formula  space group  case  theory  remark  result
orthorhombic ordered ZnSe0.8Te0.2  Immm  -  DFT (PBEsol)  doubtful  density of states within about 0.2 eV of the Fermi level 0.221 states/eV per atom
hexagonal Ni7W  P-6m2  +3% uniaxial strain along [1-100]  DFT-LDA  -  density of states within about 0.2 eV of the Fermi level 1.055 states/eV per atom
orthorhombic Ga2LaZn4  Cmmm  at 5 GPa  DFT (PBEsol)  -  density of states within about 0.2 eV of the Fermi level 0.295 states/eV per atom; shear modulus (Hill average) 50.32 GPa; Young's modulus (Hill average) 130.3 GPa; Poisson's ratio (Hill average) 0.295; longitudinal speed of sound in a polycrystal 4.742 km/s; transverse speed of sound in a polycrystal 2.556 km/s
ReSTe  P-6m2  -  rev-vdW-DF2  -  density of states within about 0.2 eV of the Fermi level 0.861 states/eV per atom